non-polar orthorhombic (Pbcn) HfO2 with Mg on 6.25% of the cation sites and W on 6.25% of the cation sites, stress-free, one quasi-random Hf28Mg2W2O64 cell; r²SCAN+rVV10; average QTAIM atomic charge of Mg: 1.77 e; average QTAIM atomic charge of Hf: 2.73 e; average QTAIM atomic charge of W: 3.17 e; average QTAIM atomic charge of O: -1.35 e
tetragonal (P42/nmc) HfO2 with Mg on 3.12% of the cation sites and Mo on 3.12% of the cation sites, stress-free, one quasi-random Hf30MgMoO64 cell; r²SCAN+rVV10; average QTAIM atomic charge of Mg: 1.77 e; average QTAIM atomic charge of Hf: 2.74 e; average QTAIM atomic charge of Mo: 2.81 e; average QTAIM atomic charge of O: -1.36 e